First-principles data

ordered Hf0.5Zr0.5O2 (Pc, No. 7), aluminum–fluorine defect pair (Al_Hf–F_O), chemically ordered alloy, most stable configuration at every charge state | r²SCAN (remark: the supercell may bias an open shell's anisotropy; not checked against measurements) | formation energy shift per percent of tensile biaxial (001) strain, q = -1, at EF = EV -2 meV/% | slope of defect formation energy vs. tensile strain, uniaxial stress along [100], charge -1, Fermi level at the valence band edge -1 meV/%
gaseous RuOF4, name: tetrafluorooxoruthenium | r2SCAN-D4//ωB97X-D3(BJ) (remark: not checked against measurements; a ground state's spin is unsure) | adiabatic EA 3.94 eV | anion vertical electron detachment energy (VEDE) 4.25 eV
TiN(001)/m-HfO2(010)/TiN(001) stack with 7.5 extra O atoms per nm², O atom (bonded to 1 Ti at 1.96 Å and 2 Hf at 2.14 to 2.17 Å; 2.8 Å from the defect's centre; 1.9 Å into the monoclinic HfO2(010) from the electrode's outer plane) at an N vacancy (in the electrode's outer plane) in a stack | PBEsol ΔSCF on r2SCAN geometries (remark: atoms' shifts narrowly missed their lab check; one small model of the interface; includes a wider rearrangement of the stack; atoms move off their sites; the shift's zero is unsure by a few tenths of an eV) | O 1s CLS vs. the average BE 3–5.5 Å from the metal in defect-free m-HfO2(010) -0.06 eV | initial-state term of ΔEB(O 1s) relative to the mean EB at 3–5.5 Å from the metal in defect-free monoclinic HfO2(010) 0.45 eV | final-state (screening) component of the O 1s binding-energy shift with respect to the mean peak position 3–5.5 Å from the metal in monoclinic HfO2(010) without the defect -0.51 eV
Al + V system (two neutral atoms in free space), lowest state identified, atoms colliding head-on, vs. initial relative kinetic energy | scalar-relativistic r2SCAN (remark: not checked against measurements; r2SCAN's free V atom has a configuration that isn't the lowest in CCSD(T)) | internuclear separation at closest approach for E = 1 eV 1.834 Å | internuclear separation at closest approach for E = 3 eV 1.697 Å | internuclear separation at closest approach for E = 10 eV 1.436 Å | internuclear separation at closest approach for E = 30 eV 1.177 Å | internuclear separation at closest approach for E = 100 eV 0.913 Å